| Compound | Symmetry | System | Method | Result |
|---|---|---|---|---|
| FeAsS | P21/c | at 300 K | r2SCAN | third-order force as a percentage of the second-order force for classical thermal displacements 11; four-phonon share of heat-carrying phonon scattering in per cent 2; coherences' conductivity κ_C as a percentage of total lattice thermal conductivity 0.00 |
| orthorhombic perovskite scandium chromite | - | temperature: 600 K | r2SCAN+U | third-order force as a percentage of the second-order force for classical thermal displacements 19; four-phonon share of heat-carrying phonon scattering in per cent 22; coherences' conductivity κ_C as a percentage of total lattice thermal conductivity 29 |
| Cd₃Se₂S | Cc | temperature: 300 K | r2SCAN+rVV10 | third-order force as a percentage of the second-order force for classical thermal displacements 24; four-phonon share of heat-carrying phonon scattering in per cent 39 |
| iron carbonate | C2/c | temperature: 600 K | r2SCAN+U | third-order force as a percentage of the second-order force for classical thermal displacements 18; four-phonon share of heat-carrying phonon scattering in per cent 16; coherences' conductivity κ_C as a percentage of total lattice thermal conductivity 15 |
| La2GeS5 | P21/c | at 600 K | r2SCAN | third-order force as a percentage of the second-order force for classical thermal displacements 25; four-phonon share of heat-carrying phonon scattering in per cent 10; coherences' conductivity κ_C as a percentage of total lattice thermal conductivity 28 |
| Sr₃AlP₃ | Cmce | temperature: 300 K | r2SCAN+rVV10 | third-order force as a percentage of the second-order force for classical thermal displacements 19; four-phonon share of heat-carrying phonon scattering in per cent 6; coherences' conductivity κ_C as a percentage of total lattice thermal conductivity 9 |
| CdZnGe2P4 | I-4 | at 300 K | r2SCAN | third-order force as a percentage of the second-order force for classical thermal displacements 16; four-phonon share of heat-carrying phonon scattering in per cent 9; coherences' conductivity κ_C as a percentage of total lattice thermal conductivity 0.00 |
| Cu₂GaAlS₄ | I4̄2m | temperature: 300 K | r2SCAN | third-order force as a percentage of the second-order force for classical thermal displacements 20; four-phonon share of heat-carrying phonon scattering in per cent 14; coherences' conductivity κ_C as a percentage of total lattice thermal conductivity 1 |
| AgTaWO₆ | R3 | temperature: 300 K | r2SCAN | third-order force as a percentage of the second-order force for classical thermal displacements 15; four-phonon share of heat-carrying phonon scattering in per cent 10; coherences' conductivity κ_C as a percentage of total lattice thermal conductivity 11 |
| RhSnTe | P21/c | at 600 K | r2SCAN | third-order force as a percentage of the second-order force for classical thermal displacements 22; four-phonon share of heat-carrying phonon scattering in per cent 8; coherences' conductivity κ_C as a percentage of total lattice thermal conductivity 3 |
| AgCuAl₂Te₄ | I4̄2m | temperature: 300 K | r2SCAN+rVV10 | third-order force as a percentage of the second-order force for classical thermal displacements 22; four-phonon share of heat-carrying phonon scattering in per cent 22; coherences' conductivity κ_C as a percentage of total lattice thermal conductivity 2 |
| niobium pyrophosphate | P2₁ | temperature: 300 K | r2SCAN | third-order force as a percentage of the second-order force for classical thermal displacements 13; four-phonon share of heat-carrying phonon scattering in per cent 23; coherences' conductivity κ_C as a percentage of total lattice thermal conductivity 14 |
| germanium antimonide | C2/m | temperature: 300 K | r2SCAN+rVV10 | third-order force as a percentage of the second-order force for classical thermal displacements 16; four-phonon share of heat-carrying phonon scattering in per cent 7; coherences' conductivity κ_C as a percentage of total lattice thermal conductivity 1 |
| Cu₂ZnSnSeS₃ | P1 | temperature: 300 K | r2SCAN | third-order force as a percentage of the second-order force for classical thermal displacements 22; four-phonon share of heat-carrying phonon scattering in per cent 16; coherences' conductivity κ_C as a percentage of total lattice thermal conductivity 1 |
| BaSr3S4 | Cmmm | at 600 K | r2SCAN+rVV10 | third-order force as a percentage of the second-order force for classical thermal displacements 26; four-phonon share of heat-carrying phonon scattering in per cent 12; coherences' conductivity κ_C as a percentage of total lattice thermal conductivity 5 |
| orthorhombic perovskite lanthanum scandate | - | temperature: 600 K | r2SCAN | third-order force as a percentage of the second-order force for classical thermal displacements 19; four-phonon share of heat-carrying phonon scattering in per cent 14; coherences' conductivity κ_C as a percentage of total lattice thermal conductivity 23 |
| MnGaSe₃ | Cmc2₁ | temperature: 300 K | r2SCAN+rVV10 | third-order force as a percentage of the second-order force for classical thermal displacements 20; four-phonon share of heat-carrying phonon scattering in per cent 7; coherences' conductivity κ_C as a percentage of total lattice thermal conductivity 2 |
| CaGeS₂ | Pmc2₁ | temperature: 300 K | r2SCAN | third-order force as a percentage of the second-order force for classical thermal displacements 20; four-phonon share of heat-carrying phonon scattering in per cent 9; coherences' conductivity κ_C as a percentage of total lattice thermal conductivity 8 |
| SrCr₂SnO₆ | R3 | temperature: 600 K | r2SCAN+U | third-order force as a percentage of the second-order force for classical thermal displacements 20; four-phonon share of heat-carrying phonon scattering in per cent 8; coherences' conductivity κ_C as a percentage of total lattice thermal conductivity 8 |
| double perovskite Ba₂ScNbO₆ | - | temperature: 600 K | r2SCAN | third-order force as a percentage of the second-order force for classical thermal displacements 20; four-phonon share of heat-carrying phonon scattering in per cent 15; coherences' conductivity κ_C as a percentage of total lattice thermal conductivity 18 |
| Be2PN3 | Cmc21 | at 300 K | r2SCAN | third-order force as a percentage of the second-order force for classical thermal displacements 11; four-phonon share of heat-carrying phonon scattering in per cent 3; coherences' conductivity κ_C as a percentage of total lattice thermal conductivity 0.00 |
| CaCoFeF₆ | P4₂nm | temperature: 300 K | r2SCAN+U | third-order force as a percentage of the second-order force for classical thermal displacements 24; four-phonon share of heat-carrying phonon scattering in per cent 23; coherences' conductivity κ_C as a percentage of total lattice thermal conductivity 23 |
| strontium pyroborate | P2₁/c | temperature: 600 K | r2SCAN | third-order force as a percentage of the second-order force for classical thermal displacements 20; four-phonon share of heat-carrying phonon scattering in per cent 25; coherences' conductivity κ_C as a percentage of total lattice thermal conductivity 39 |
| CaRuO4 | P-1 | at 300 K | r2SCAN | third-order force as a percentage of the second-order force for classical thermal displacements 16; four-phonon share of heat-carrying phonon scattering in per cent 6; coherences' conductivity κ_C as a percentage of total lattice thermal conductivity 13 |